Calculated properties

crystal  symmetry  case  theory  remark  result
Ir  Fm-3m  Ti migration by the vacancy mechanism, on Ir's site, paired with a vacancy of Ir  r²SCAN  not checked against measurements; a lower, disordered structure isn't counted  migration barrier (in all three dimensions) 2.65 eV; top of the highest hop in which the guest moves (above the lowest guest-vacancy pair) 1.67 eV; solute-vacancy binding energy (positive if they attract) -0.11 eV
gas-phase CF3⁺ production via e⁻ + CF3CHO → CF3⁺ + HCO + 2e⁻  -  parent molecule: trifluoroacetaldehyde  B2GP-PLYP-D3(BJ)//ωB97X-D3(BJ)  this method's mean absolute error is over its lab check's limit  thermochemical threshold energy at 0 K 12.46 eV
surface reaction Rh(CH2CHCH2)(CO)_ads → Rh(CH2CHCH2)_ads + CO_ads over Rh(211)  -  -  harmonic transition-state theory on optB88-vdW//rev-vdW-DF2  the same calculation in rev-vdW-DF2 missed its lab check on barriers; the saddle is mainly another motion than the bond's breaking  log10 of the forward rate constant in s⁻¹ (200 °C) 8.3; log10 of the forward rate constant in s⁻¹ (300 °C) 9.1; log10 of the forward rate constant in s⁻¹ (400 °C) 9.6; log10 of the backward rate constant in s⁻¹ (300 °C, per site at unit coverages) 8.3
gaseous CHF2CHCF3  -  -  ωB97M-V//ωB97X-D3(BJ)  not checked against measurements  adiabatic electron affinity 2.45 eV
substrate-free HfO2 film 2 cation layers thick, cut parallel to the (111) plane of the monoclinic P21/c crystal  -  zero adsorbate coverage  one-shot HSE06 on r²SCAN+rVV10 orbitals and geometries  this method missed its lab check; the k-mesh can miss a band edge  ionisation energy (from the bulk band edge, mean of both faces) 8.08 eV
clean W(110) surface  -  (cyclopentadienyl)tris(dimethylamido)hafnium adsorbed on a full inhibitor layer of butylphosphonic acid (bound by BuPO3H2 → PC4H10O3* + ½ H2; 5.4 per nm²), less one molecule per cell,, cell footprint 1.48 nm²  transition-state theory on r²SCAN+rVV10  not checked against measurements; the reference layer relaxed to a lower form; with estimated vibrations  log10 of the rate constant of molecular desorption in s⁻¹ (150 °C) 12.9
alpha-quartz SiO2  P3221  Sn on Si's site next to interstitial H, charge +1, C1 symmetry, local vibrational mode: the highest of 2, mainly a stretch of O-H  HSE06 at r²SCAN's lattice  rough, as the stretch pulls hard on its neighbours  harmonic wavenumber 3391 cm-1
a single Ru adatom on Ta(110) with Sn in a quarter of its top layer  -  -  transition-state theory on PBEsol with r²SCAN+rVV10's prefactor  not checked against measurements; the added element's arrangement is assumed; the prefactor is assumed, and may be tenfold off  rate per path of exchange with a surface atom (25 °C) 0.0080 s⁻¹; rate per path of exchange with a surface atom (100 °C) 6.5 s⁻¹; rate per path of exchange with a surface atom (250 °C) 13000 s⁻¹; rate per path of exchange with a surface atom (400 °C) 920000 s⁻¹